First-principles data

Within ωB97M-V/SMD//B3LYP-D4, acid hydrolysis of the Ta–O bond in the Ta2O5 cluster model TaO(OH)2-OTaO(OH)2 by aqueous H3O⁺ (6 additional explicit water molecules, 1 M etchant, hydrolysis) (remark: this method missed its lab check; includes the metal's uptake of water; the metal may hold too few waters; forms with a further bridge, which can be much lower, were left out) is found to have a Gibbs free energy of activation for Ta–O bond cleavage at 25 °C relative to the separated reactants of -58.3 kJ/mol and a ΔG_PC relative to isolated reactants (T = 25 °C) of -91.9 kJ/mol.
Within PBE0-D3(BJ)/SMD//B3LYP-D4, the aqueous oxidation of the Ge-Ge bond of GeH2(GeH3)-GeH3 (a cluster model of germanium) by H2O2 with HF (3 further explicit waters, etchant at 1 mol/L, its parts already together, one-step oxidation) (remark: this method missed its lab check) is found to have a transition-state Gibbs free energy relative to separated reactants, formation of 2 Ge-O bonds with Ge-Ge and O-O cleavage and 2 H transfers at 25 °C of 142.0 kJ/mol.
the reaction in which H2O2 oxidizes the Si-Si bond of the silicon model cluster Si(SiH3)F2-SiH3 in water (etchant 1 mol/L, concerted oxidation, no added explicit water molecules) was studied in LC-ωPBE-D3(BJ)/SMD//B3LYP-D4 (remark: this method missed its lab check; a closed shell was kept, though an open one is lower), where its Gibbs free energy of activation from the separated reactants, 2 × Si–O formed, Si–Si and O–O broken, H transferred, T = 25 °C equals 165.8 kJ/mol.
Si–Br bond rupture by F⁻(aq) in the post-halogen-etch silicon model cluster Si(SiH3)3–Br (no additional explicit waters, 1 M etchant, direct pathway without adduct formation) was studied in PBE0-D3(BJ)/SMD//B3LYP-D4 (remark: this method missed its lab check; no saddle was found, so a constrained structure stands in for it; with so few waters the separated reactants lie too high, so the etchant seems too reactive), where its activation free energy with respect to the isolated reactants at 25 °C (Si–F formation with Si–Br scission) equals 22.9 kJ/mol.
aqueous Zr–N bond scission via acid hydrolysis with H3O⁺ in a Zr(OH)3-NH2 cluster representing the oxidized surface of zirconium nitride (3 additional explicit water molecules, 1 M etchant, hydrolysis) was studied in ωB97M-V/C-PCM//B3LYP-D4 (remark: this method missed its lab check; includes the metal's uptake of water; the metal may hold too few waters), where its transition-state Gibbs energy measured from the separated reactants, for breaking of the Zr-N bond and transfer of H, 25 °C equals -110.3 kJ/mol and its ΔG_PC relative to isolated reactants (T = 25 °C) equals -175.4 kJ/mol.
the wet-chemical oxidation of the Ge-Ge bond in a GeH(GeH3)2-GeH3 cluster representing germanium by aqueous PAA (peracetic acid) (+3 explicit H2O, 1 M etchant, 1-step oxidation) was studied in ωB97M-V/C-PCM//B3LYP-D4 (remark: this method missed its lab check; probably too high, as this functional overestimates saddles with a long O-O bond), where its Gibbs free energy of activation from the separated reactants, 2 × Ge–O formed, Ge–Ge and O–O broken, H transferred, T = 25 °C equals 162.6 kJ/mol.
Within r2SCAN-D4/SMD//B3LYP-D4, the HCl-assisted H2O2 oxidation of the Si-Si bond of the Si model cluster SiH(SiH3)2-SiH3 in aqueous solution (one-step oxidation mechanism, with 3 additional explicit waters, etchant as a preformed complex at 1 M) (remark: this method missed its lab check) is found to have a transition-state Gibbs free energy relative to separated reactants, formation of 2 Si-O bonds with Si-Si and O-O cleavage and 2 H transfers at 25 °C of 96.0 kJ/mol.